First-principles data

formula & theory & remark & reaction threshold energy from thermochemistry at 0 K [eV] \\
\hline
H⁻ + NiBr⁺ ion-pair channel of gas-phase NiHBr under electron impact & r²SCAN-D4//ωB97X-D3(BJ) & not checked against measurements; a ground state's spin is unsure & 10.52 \\
HfF$_{3}$⁻ formation from gaseous HfF$_{3}$(NH$_{3}$) by electron-induced dipolar dissociation with loss of NH$_{3}$⁺ & ωB97M-V//ωB97X-D3(BJ) & not checked against measurements & 9.77 \\
dissociative electron attachment to gas-phase CCl yielding Cl⁻ and C & B2GP-PLYP-D3(BJ)//ωB97X-D3(BJ) & not checked against measurements & 0.52 \\
electron-impact dissociative attachment of SnCl$_{3}$(NiPr$_{2}$) gas forming SnCl$_{2}$(NiPr$_{2}$) and Cl⁻ & B2GP-PLYP-D3(BJ)//ωB97X-D3(BJ) & not checked against measurements & -0.25 \\